{"formula": "180-degree domain wall lying in (010) in ferroelectric Pca21 ZrO₂", "case": "with the tetragonal pattern reversed and the polar layers shifted by half a cell, strained across the polar axis by 0% along a and -3% along b", "xc": "r2SCAN", "remark": "not checked against measurements", "areal energy density of the domain wall [mJ/m²]": 285.9, "energy barrier for collective wall migration by one step (O remains in its cation tetrahedron) [mJ/m²]": 423.0, "polarisation jump ΔP across the wall, oxygen not leaving its cation tetrahedron [μC/cm²]": 116.6}